[ωB97M-V//ωB97X-D3(BJ)] gas-phase dissociation AlH(iPr)⁻ → AlH + iPr⁻ (remark: not checked against measurements): 0 K dissociation energy = 2.76 eV
[ωB97M-V//ωB97X-D3(BJ)] gas-phase dissociation NiCl2(SMe2)⁺ → NiCl2 + Me2S⁺ (remark: not checked against measurements; a ground state's spin is unsure; spin-contaminated): 0 K dissociation energy = 0.35 eV
[ωB97M-V//ωB97X-D3(BJ)] gas-phase dissociation Zn(NHMe)2⁻ → Zn(NHMe) + NHMe⁻ (remark: not checked against measurements; the ion is at best metastable): 0 K dissociation energy = 2.64 eV
[ωB97M-V//ωB97X-D3(BJ)] anion dissociation (ScCl3(OH2)⁻ → ScCl2(OH2) + Cl⁻, gas phase) (remark: not checked against measurements): 0 K dissociation energy = 2.63 eV
[ωB97M-V//ωB97X-D3(BJ)] bond cleavage in gaseous HfHCl⁻ yielding HfH⁻ and a neutral Cl atom (remark: not checked against measurements): 0 K dissociation energy = 5.92 eV
[ωB97M-V//ωB97X-D3(BJ)] gas-phase dissociation GeMe3Br⁻ (in loosely held pieces) → GeMe3 + Br⁻ (remark: not checked against measurements; the ion is at best metastable; a dipole-bound anion wouldn't show in this basis): 0 K dissociation energy = 0.44 eV
[ωB97M-V//ωB97X-D3(BJ)] reaction HfHF⁺(g) → HfF⁺(g) + H(g) (remark: not checked against measurements; spin-contaminated): 0 K dissociation energy = 2.58 eV
[ωB97M-V//ωB97X-D3(BJ)] the gas-phase dissociation RuFCl⁺ → RuCl⁺ + F (remark: not checked against measurements): 0 K dissociation energy = 2.92 eV
[ωB97M-V//ωB97X-D3(BJ)] reaction AlCl(NiPr2)⁺(g) → Al(NiPr2)⁺(g) + Cl(g) (remark: not checked against measurements): 0 K dissociation energy = 4.60 eV
[ωB97M-V//ωB97X-D3(BJ)] NiI(NH2)⁻(g) → NiI(g) + NH2⁻(g) (remark: not checked against measurements): 0 K dissociation energy = 4.34 eV
[ωB97M-V//ωB97X-D3(BJ)] the gas-phase dissociation AlCl(NMe2)2⁺ → AlCl(NMe2)⁺ + NMe2 (remark: not checked against measurements): 0 K dissociation energy = 3.03 eV
[ωB97M-V//ωB97X-D3(BJ)] gas-phase dissociation BH(OMe)2⁺ → BH(OMe) + OCH3⁺ (rearranged) (remark: not checked against measurements): 0 K dissociation energy = 2.77 eV
[ωB97M-V//ωB97X-D3(BJ)] gas-phase dissociation MoCp2(OH)2⁻ (rearranged) → MoCp2(OH) + OH⁻ (remark: not checked against measurements; a ground state's spin is unsure): 0 K dissociation energy = 1.92 eV
[ωB97M-V//ωB97X-D3(BJ)] gas-phase fragmentation of the rearranged PbI3⁺ cation to I⁺ and neutral PbI2 (remark: not checked against measurements): 0 K dissociation energy = 3.08 eV
[ωB97M-V//ωB97X-D3(BJ)] gas-phase dissociation Fe(CO)4(NCMe)⁺ → Fe(CO)4⁺ + MeCN, NCMe: acetonitrile (remark: not checked against measurements; far from the other functionals; the double hybrid and the other functionals disagree; a ground state's spin is unsure): 0 K dissociation energy = 1.65 eV
[ωB97M-V//ωB97X-D3(BJ)] bond cleavage in gaseous InHFCl⁻ yielding InHF⁻ and a neutral Cl atom (remark: not checked against measurements): 0 K dissociation energy = 3.55 eV
[ωB97M-V//ωB97X-D3(BJ)] gas-phase dissociation Sb(SiMe3)⁻ → Sb + SiMe3⁻ (remark: not checked against measurements): 0 K dissociation energy = 2.96 eV
[ωB97M-V//ωB97X-D3(BJ)] fragmentation pathway [H2Se]⁺ → SeH + [H]⁺ (gas phase) (remark: not checked against measurements): 0 K dissociation energy = 6.97 eV
[ωB97M-V//ωB97X-D3(BJ)] anion dissociation (BFCl⁻ → BF + Cl⁻, gas phase) (remark: not checked against measurements): 0 K dissociation energy = 0.63 eV
[ωB97M-V//ωB97X-D3(BJ)] the gas-phase dissociation WOBr⁺ → WBr⁺ + O (remark: not checked against measurements): 0 K dissociation energy = 6.82 eV
[ωB97M-V//ωB97X-D3(BJ)] bond cleavage in gaseous NbH3⁻ yielding NbH2⁻ and a neutral H atom (remark: not checked against measurements): 0 K dissociation energy = 3.16 eV
[ωB97M-V//ωB97X-D3(BJ)] breakup of free Co(CO)(NO)(PF3)⁺ into the CO⁺ fragment ion and its neutral partner Co(NO)(PF3) (remark: not checked against measurements; spin-contaminated): 0 K dissociation energy = 8.23 eV
[ωB97M-V//ωB97X-D3(BJ)] the gas-phase dissociation Co(CO)2(NO)(N2)⁻ (in loosely held pieces) → Co(CO)2(N2) + NO⁻ (remark: not checked against measurements; spin-contaminated): 0 K dissociation energy = 2.71 eV
[ωB97M-V//ωB97X-D3(BJ)] the gas-phase dissociation TaF2(OH)⁺ → TaF(OH) + F⁺ (remark: not checked against measurements; a ground state's spin is unsure): 0 K dissociation energy = 16.62 eV
[ωB97M-V//ωB97X-D3(BJ)] gas-phase dissociation 1-C4H8⁺ → CH2CHCH2CH2 + H⁺, parent molecule: 1-butene (remark: not checked against measurements): 0 K dissociation energy = 8.45 eV
[ωB97M-V//ωB97X-D3(BJ)] gas-phase fragmentation of the Ni(O2CH)⁻ anion to Ni⁻ + O2CH (remark: not checked against measurements; a ground state's spin is unsure): 0 K dissociation energy = 3.95 eV
[ωB97M-V//ωB97X-D3(BJ)] gas-phase dissociation Ir(thd)⁺ → Ir⁺ + thd, thd: 2,2,6,6-tetramethyl-3,5-heptanedionato (remark: not checked against measurements; includes a large, rough spin-orbit shift; a ground state's spin is unsure): 0 K dissociation energy = 5.49 eV
[ωB97M-V//ωB97X-D3(BJ)] the gas-phase dissociation GaH2(NH3)⁻ (in loosely held pieces) → GaH2⁻ + NH3 (remark: not checked against measurements): 0 K dissociation energy = 0.26 eV
[ωB97M-V//ωB97X-D3(BJ)] gas-phase dissociation Ni(O2CH)2⁺ → Ni(O2CH) + O2CH⁺ (rearranged) (remark: not checked against measurements): 0 K dissociation energy = 1.74 eV
[ωB97M-V//ωB97X-D3(BJ)] gas-phase dissociation c-Si6H12⁺ → H11Si6 (SMILES [SiH]1[SiH2][SiH2][SiH2][SiH2][SiH2]1) + H⁺, parent molecule: cyclohexasilane (remark: not checked against measurements): 0 K dissociation energy = 8.35 eV
[ωB97M-V//ωB97X-D3(BJ)] gas-phase dissociation Mo(C2Me2)(CO)4⁺ → Mo(C2Me2)(CO)3⁺ + CO, C2Me2: 2-butyne (remark: not checked against measurements; far from the other functionals): 0 K dissociation energy = 1.44 eV
[ωB97M-V//ωB97X-D3(BJ)] fragmentation pathway [MgF(NH2)]⁺ → Mg(NH2) + [F]⁺ (gas phase) (remark: not checked against measurements): 0 K dissociation energy = 14.56 eV